ωB97M-V//ωB97X-D3(BJ) gives gaseous MgCl(NMe2) (name: chloro(dimethylamido)magnesium) a contribution of magnesium 3s atomic orbitals to the molecular orbital holding the excess electron in the relaxed anion of 59 %, a contribution of chlorine 3p atomic orbitals to the molecular orbital holding the excess electron in the relaxed anion of 5 %, a fraction of the relaxed anion's excess-electron orbital outside the occupied free-atom shells of 27 % and an RMS radius of the excess-electron orbital in the relaxed anion of 2.4 Å. ωB97M-V//ωB97X-D3(BJ) gives gaseous Mg(NMe2)(OH) (name: (dimethylamido)(hydroxo)magnesium) a contribution of magnesium 3s atomic orbitals to the molecular orbital holding the excess electron in the relaxed anion of 54 %, a fraction of the relaxed anion's excess-electron orbital outside the occupied free-atom shells of 34 % and an RMS radius of the excess-electron orbital in the relaxed anion of 2.7 Å. ωB97M-V//ωB97X-D3(BJ) gives gaseous MgCp2 (name: bis(cyclopentadienyl)magnesium) (remark: the ion is at best metastable) a contribution of magnesium 3s atomic orbitals to the molecular orbital holding the excess electron in the relaxed anion of 77 %, a contribution of carbon 2p atomic orbitals to the molecular orbital holding the excess electron in the relaxed anion of 4 %, a fraction of the relaxed anion's excess-electron orbital outside the occupied free-atom shells of 16 % and an RMS radius of the excess-electron orbital in the relaxed anion of 2.4 Å. ωB97M-V//ωB97X-D3(BJ) gives gaseous Mg(NH2) (name: amidomagnesium) a contribution of magnesium 3s atomic orbitals to the molecular orbital holding the excess electron in the relaxed anion of 77 %, a contribution of nitrogen 2s atomic orbitals to the molecular orbital holding the excess electron in the relaxed anion of 5 %, a contribution of nitrogen 2p atomic orbitals to the molecular orbital holding the excess electron in the relaxed anion of 4 %, a fraction of the relaxed anion's excess-electron orbital outside the occupied free-atom shells of 14 % and an RMS radius of the excess-electron orbital in the relaxed anion of 2.5 Å.